amorphous 40.3Ta2O5–21Al2O3–38.7SiO2 (mol%) by r²SCAN with HSE06's shift (remark: a learned potential made the glass) -> calculated Tauc gap 4.891 eV, refractive index at 633 nm 1.860
amorphous As35Sb12Te53 by r²SCAN with HSE06's shift (remark: a learned potential made the glass; this method failed a lab check: Tauc gap, between like materials) -> calculated Tauc gap 0.659 eV